Simulation summary

## C11H11AgN2O3S in P-1, No. 2
r2SCAN+rVV10 results
C<sub>44</sub>: 6.9 GPa
C<sub>55</sub>: 7.6 GPa
C<sub>66</sub>: 8.0 GPa
C<sub>14</sub>: 3.5 GPa
C<sub>15</sub>: -0.6 GPa
C<sub>16</sub>: 2.3 GPa